DFT-r2SCAN run on Ag4TiTe4 in I-42m, -1.5% biaxial strain in the (110) plane finished: lowest optical phonon frequency at Γ (imaginary shown as negative) = 28.22 cm^-1, average high-frequency dielectric constant = 9.427, direction-averaged n(0) = 3.070
N12 run on ordered Sc0.5Al0.5N in P4/mmm, +1.6% (001) biaxial strain, out-of-plane dimension fixed finished: lowest optical phonon frequency at Γ (imaginary shown as negative) = 119.8 cm^-1